Simulation summary

* Mg2CdZnSe4 (space group R3m): DD-r2SCANH computed smallest direct gap 2.930 eV
* WCo3In2 intermetallic (space group P4/mmm, No. 123): r2SCAN meta-GGA E_form 0.27 eV/atom
* AlInGaBAs4 (space group Pm, No. 6): r2SCAN+D3(BJ)-ATM computed smallest direct gap 0.656 eV
* Cd3Mg3S2Se4 (space group P3m1, No. 156): r2SCAN+rVV10 electron effective mass m* 0.19 mₑ
* SrPbCl4 (space group P4/mmm): optB88-vdW θD from elastic constants 187.7 K
* rhodium phosphide RhP (space group Cmcm, No. 63): PET-OMAD-S (machine-learned potential) cell volume per atom 14.9 Å³ per atom
* YTiAl4 intermetallic (space group F-43m, No. 216): DFT (PBEsol) cell volume per atom 17.8 Å³ per atom
* B3 ZnO, under uniaxial strain of +2.4% in the [001] direction, other dimensions fixed: PET-OMAD-S (machine-learned potential) energy relative to the unstrained structure 3.554 meV atom⁻¹, uniaxial stress (tension positive) 3.988 GPa
* indium scandium molybdenum oxide InScMo2O8 (space group P-3m1, No. 164): r2SCAN meta-GGA cell volume per atom 17.8 Å³ per atom
* ordered Ga0.2Al0.8As (space group I-4m2, No. 119): optB86b-vdW computed smallest direct gap 1.363 eV
* Ga4Al3PAs6 (space group R3m), -3% uniaxial strain along [0001]: DFT (PBEsol) (remark: without LO-TO splitting) ω_max(Γ) 408 cm⁻¹
* KHSe (space group R3m, No. 160): DFT (PBEsol) θD from elastic constants 164.7 K
* CsTaOBrCl3 (space group P1): HSE06+D3(BJ) E_form -2.00 eV/atom
* 1T-HfSe2 (space group P-3m1, No. 164), (0001) plane strained biaxially by -3.6%, remaining dimensions unchanged: r2SCAN+D3(BJ)+SOC energy relative to the unstrained structure 33.23 meV atom⁻¹, mean in-plane stress (negative in compression) -6.331 GPa
* palladium germanide PdGe2 (space group Pnnm, No. 58): r2SCAN meta-GGA λep 0.469, electronic MFP λe (T = 300 K) 7.347 nm
* Ba4SiGeO4Se4 (space group Pm, No. 6): vdW-DF2 computed smallest direct gap 1.766 eV